First-principles data

| Formula | System | Theory | Remark | Result |
|---|---|---|---|---|
| clean (110) surface of tungsten | reaction HfCl4 → HfCl3* + Cl* at a full inhibitor layer of trimethoxy(propyl)silane (bound by Si(nPr)(OMe)3 → SiC5H13O2* + CH2O* + ½ H2; 2.0 per nm²), less one molecule per cell,, surface cell area 1.48 nm² | rev-vdW-DF2//r2SCAN+rVV10 | not checked against measurements; the reference layer relaxed to a lower form | saddle-point energy relative to the isolated reactants -2.60 eV; change in transition-state energy due to the inhibitor (inhibited − uninhibited, most favorable site on each) 0.02 eV; reaction energy to the adsorbed products, relative to the separated reactants -2.67 eV |
| conversion of H2O2 and GeH(GeH3)3 to H2O and Ge(OH)(GeH3)3 in an aqueous medium | in pure water, 1 M undissociated molecules, continuum solvation only | ωB97M-V/C-PCM//B3LYP-D4 | checked against only a few measurements | free-energy change ΔG from reactants to products at 25 °C -339.7 kJ mol⁻¹ |
| amorphous In-Zn-O with In:Zn = 1:5 | O atom (bonded to 4 Zn; 3.17 Å from the defect) at an O vacancy holding one H (charge -1; as H on metal; the missing O was bonded to 4 Zn; nearest metals Zn at 1.8 Å, Zn at 1.9 Å, Zn at 2.1 Å, Zn at 2.7 Å and Zn at 3.1 Å) | HSE06 on r2SCAN geometries | such values missed their lab check; a learned potential made the glass; it may ionize in a larger cell; metals trap two of the electrons, and in HSE06 such forms are almost never as stable as charge +1; the sign means little, as η is near 1 | ¹⁷O NMR quadrupolar coupling parameter C_Q 2.02 MHz |
| Cu2O(100) with 5.6×10¹⁴ cm⁻² bridging OH (copper native oxide model) | reaction O-H* + Ru(C6H6)(chd) → O-Ru(chd)(C6H6·H)* (Ru(C6H6)(chd) = (benzene)(1,3-cyclohexadiene)ruthenium), 1.43 nm² slab cell, gas phase at 10 Pa | transition-state theory on rev-vdW-DF2//r2SCAN+rVV10 | this method missed its lab check on sticking probabilities; a lower path may exist; with estimated vibrations | log10 of the forward rate constant from the adsorbed state (s⁻¹) at 250 °C -4.4 |
| Sn–O bond-breaking reaction between OH⁻ and Sn(OH)3-OSi(OH)3 (tin silicate in the cluster approximation) under aqueous conditions | hydrolysis in 1 M etchant with 3 extra explicit solvent waters | B3LYP-D4/C-PCM | this method missed its lab check; rough, as its top isn't a saddle; the metal has fewer neighbors than in many solids, so may react far more easily than its film; the metal may hold too few waters; ωB97M-V's barriers on metals are below measured ones; forms with a further bridge, which can be much lower, were left out | Gibbs free energy rise ΔG (25 °C, between the two barrier-defining points of ωB97M-V) 33.2 kJ mol⁻¹ |
| amorphous InGaZnO4 (cooled at 270 K/ps) | O atom (neighbours Ga at 1.90 Å (which has 4 O), Zn at 1.97 Å (4 O), In at 2.24 Å (5 O), In at 2.28 Å (6 O)), defect-free, quenched sample 8 | r2SCAN ΔSCF | not checked against measurements; a learned potential made the glass | ΔEB(O 1s) with respect to the pristine-film O average 0.71 eV |
| gaseous HfCl(OH)⁻ | anion of: chloro(hydroxo)hafnium | ωB97M-V//ωB97X-D3(BJ) | - | ground-state multiplicity 2 |
| isolated Al⁰–S⁰ atom pair | lowest-lying state found, central collision (b = 0), energy in the centre-of-mass frame | scalar-relativistic CCSD(T) | not checked against measurements | r_min at 1000 eV 0.4036 Å; r_min at 3000 eV 0.2438 Å |
| pristine ruthenium (0001) substrate | C atom (bonded to H and 2 O) of intact adsorbed HCOOH, adsorption density 0.99 nm⁻² | RPBE ΔSCF on r2SCAN+rVV10 geometries | not checked against measurements; at best metastable, as a reacted form is lower | work-function-corrected C 1s binding-energy shift (φ of the adsorbate-free surface added) relative to C coordinated by H and 2 O in the free HCOOH molecule -3.35 eV |
| splitting of adsorbed AlH(CH3)2 into adsorbed Al(CH3)2 and one hydrogen adatom on the Al-terminated (001) face of theta-phase CuAl2 precovered with copper at an areal density of 21.9 atoms/nm² | supercell area of 1.46 nm² | RPBE//rev-vdW-DF2 | this method puts whole depositions too far uphill; the surface itself rearranges; the layer rearranges into a lower form than its reference; it may split as it lands; an adsorbed state may be short-lived; the layer has a lower arrangement that the search missed; the layer is metastable; the products may have a lower form, or attract | surface reaction energy ΔE, each adsorbate in its own cell 1.21 eV |
| reaction TiCpCl3* + H* → TiCpCl2* + HCl* on Si-terminated C49-TiSi2(021) (axes a < c < b) | - | harmonic transition-state theory on RPBE//rev-vdW-DF2 | the surface itself rearranges; only an estimate, as no saddle converged | log10 of the reverse reaction rate per site in s⁻¹ at unit coverages and 300 °C 5.5 |
| reaction MoH2Cp2* + H* → MoH2(Cp)* + CpH* on Si-terminated Mo3Si(110) | - | rev-vdW-DF2 | this method puts whole depositions too far uphill | surface reaction energy ΔE, each adsorbate in its own cell -1.61 eV |
| additional ruthenium atom in an amorphous SiOCN matrix containing 11% hydrogen | q = +2, average of the lowest-energy sites of the cells | DFT-r2SCAN | this method missed its lab check; the glass is a bond-switching model | minimum interatomic distance to Ru 2.11 Å |
| gaseous NH2OH | name: hydroxylamine | CCSD(T)//ωB97X-D3(BJ) | not checked against measurements; the ion is at best metastable | adiabatic electron affinity for forming the anion as weakly bound fragments -0.07 eV; vertical photodetachment energy of the anion (loosely associated fragments) 2.74 eV |
| TiO2 in the rutile structure with Sc on 2 of the Ti sites and 1 O site left vacant in 8 formula units | lowest arrangement found, (110) film clamped to the lattice of IrO2, space group Imm2, the ideal rutile cell's axes a ≤ b | DFT-PBEsol | not checked against measurements; for one orientation of the dopants; undoped rutile TiO2 comes out much too soft; includes local shifts around the defects | average polar shift of Ti in the a direction 0.074 Å; mean polar displacement Δ_Ti along b 0.074 Å; mean polar off-centring of titanium along the c axis 0.000 Å; ionic contribution to the polarization based on formal charges 12.5 μC cm⁻² |
| bare monoclinic HfO2(-111) | one impact of a neutral 35 eV Ar atom, incident along the normal, aimed at a point 0.1 Å from the middle of the widest gap between the top atoms, on a line that passes 0.30 Å from O 2.0 Å below the top and 1.78 Å from Hf 1.5 Å below the top, slab at 0 K, depths below the host's highest atom, negative above it | r2SCAN molecular dynamics | one trajectory, not a mean | potential energy gain after 200.7 fs 16.90 eV |
| model 4 of SiO2 on polar 4H-SiC surfaces | added F atom (bonded to 1 C at 1.39 Å; 0.5 Å into the amorphous SiO2 from the interface at the Si face (0001) of 4H-SiC) at a C dangling bond (backed by three C, a C on a Si site of the top layer) with added F (charge 0; 0.2 Å into the 4H-SiC from the interface at the Si face (0001) of 4H-SiC) in a stack | PBEsol ΔSCF on HSE06 geometries | atoms' shifts narrowly missed their lab check; one small model of the interface | F 1s binding energy relative to the 4H-SiC valence band maximum, calibrated to one measured line 684.72 eV |
| CH2C(O)O* → CHC(O)O* + H* on Mo(110) | - | optB88-vdW//rev-vdW-DF2 | not checked against measurements | surface reaction energy ΔE, each adsorbate in its own cell 0.09 eV |
| I in place of one N atom 4.8 Å below the N-terminated ε-TaN(10-11) surface | - | r2SCAN+rVV10 on rescaled rev-vdW-DF2 geometries | the same calculation in rev-vdW-DF2 missed its lab check on pure metals | substitution energy (I taken from gaseous HI minus ½ H2, N returned to gaseous NH3 minus 3/2 H2) 11.13 eV |
| unimolecular gas-phase decomposition of NbF5(NH3) to NbF5 + NH3 | - | ωB97M-V//ωB97X-D3(BJ) | not checked against measurements | dissociation energy at 0 K 1.19 eV |
| AlH(CH3)2 adsorbed on Al-terminated γ-TiAl(110) | - | detailed balance with unit sticking on RPBE//rev-vdW-DF2 | the same calculation in rev-vdW-DF2 missed its lab check on binding energies | log10 k_des (s⁻¹) at 200 °C 9.4; log10 k_des (s⁻¹) at 300 °C 10.9; log10 k_des (s⁻¹) at 400 °C 11.9 |
| reaction MoO2Cl2(g) + 5/2 Si2H6(g) → MoSi2(s) + SiCl2(g) + 2 SiO(g) + 15/2 H2(g) | - | rev-vdW-DF2 | this method missed its lab check, putting depositions too far uphill | electronic contribution to the reaction energy 0.83 eV; ΔG_rxn (200 °C, each gas at 1 bar) -3.32 eV; ΔG_rxn (300 °C, each gas at 1 bar) -4.10 eV; ΔG_rxn (400 °C, each gas at 1 bar) -4.88 eV |
| HF_ads on rhodium (211) | - | detailed balance with unit sticking on rev-vdW-DF2 | this method missed its lab check on binding energies | log10 k_des (s⁻¹) at 200 °C 10.8; log10 k_des (s⁻¹) at 300 °C 11.3; log10 k_des (s⁻¹) at 400 °C 11.6 |
| gas-phase ion-pair formation e⁻ + SnCl2(PMe3) → SnCl(PMe3)⁺ + Cl⁻ + e⁻ | - | r2SCAN-D4//ωB97X-D3(BJ) | not checked against measurements | thermochemical threshold at 0 K 6.42 eV |
| interstitial hydrogen near the interface between Si4O5N2 and Si(001) | 0.9 Å into the Si from interface 2, bonded to 1 N at charge +1, bonded to 1 Si at charge -1 | DFT-HSE06 | one site in one model; one charge is only metastable; this method missed its lab check | (+1/0) charge transition level above the Si VBM 1.34 eV; energy from the +1/0 defect level up to the conduction band minimum of silicon -0.21 eV; Fermi level above the amorphous Si4O5N2 VBM at which charge states +1 and 0 have equal formation energy 3.55 eV; separation between the amorphous Si4O5N2 conduction-band edge and the +1/0 trap level, EC − Et 2.45 eV |
| clean (010)-oriented β-Ga2O3 slab | reaction Ga* + 3 Htfac(g) → Ga vacancy holding 3 H + Ga(tfac)3(g) (tfac = trifluoroacetylacetonate) at a top Ga atom (originally bonded to 3 O), 1.37 nm² supercell | RPBE//r2SCAN+rVV10 | r2SCAN+rVV10 missed its lab check on which materials etch; the surface is metastable, as it has a lower form | net reaction energy per atom removed -3.05 eV |
| amorphous In-Ga-Zn oxide (In:Ga:Zn = 1:1:4) | Zn atom (neighbours O at 2.00, 2.02 and 2.03 Å; H at 1.64 Å; nearest metal Zn at 3.08 Å; 1.64 Å from the defect) at interstitial H (charge -1; as H on metal; nearest metals Zn at 1.6 Å, Zn at 1.8 Å, In at 2.9 Å, Zn at 3.0 Å and In at 3.3 Å) | r2SCAN ΔSCF | not checked against measurements; a learned potential made the glass; usually not the lowest form at this charge; without the cell's charged background, about 0.2 eV higher per unit of positive charge | ΔEB(Zn 2p) with respect to the pristine-film Zn average 0.32 eV |
| gas-phase dissociation MoOCl(NMe2)⁺ → MoO(NMe2) + Cl⁺ | - | ωB97M-V//ωB97X-D3(BJ) | not checked against measurements | reaction energy for dissociation at 0 K 9.98 eV |
| dissociative (e,2e) reaction of gas-phase SiHBrI leading to neutral SiBrI and the H⁺ ion | - | PBE0-D3(BJ)//ωB97X-D3(BJ) | not checked against measurements | thermochemical threshold at 0 K 15.76 eV |
| the gas-phase dissociation La(SMe)3 → La(SMe)2 + SMe | - | B2GP-PLYP-D3(BJ)//ωB97X-D3(BJ) | not checked against measurements | dissociation energy at 0 K 3.90 eV |
| thermal ALD of CoAl on Al/Co-terminated CoAl(110) using sequential pulses of CpCo(CO)2, AlCl3 and H2 | doses: 10 Pa for 2 s then 100 Pa for 10 s then 100 Pa for 10 s, with 5 s purges | a mean-field microkinetic model on RPBE//rev-vdW-DF2 (worse than guessing on published processes) | this model missed its lab check; the model has no sink for the precursor's carbon, so any that stays limits growth; no growth of CoAl, with solid Al2O3 favoured; that may be false, as this functional puts deposition too far uphill | net Al GPC at 100 °C 0.00 atoms/nm²; net Co GPC at 100 °C 0.00 atoms/nm² |
| H-containing amorphous SiBCN (8 at.% H, simulated as Si28B24N54C8H10) | one H2O molecule, static geometry at the minimum-energy site of one simulation cell, centre 2.12 Å from the closest atom of the guest-free glass, closest contact O···Si = 1.86 Å | r2SCAN+rVV10 | the glass is a bond-switching model; for the intact gas, which may also react with the glass | total Bader charge of the molecule -0.09 e; longest molecular bond length 1.009 Å; max. atomic displ. (host atoms) 0.19 Å; strain energy E_strain of the host glass 0.56 eV |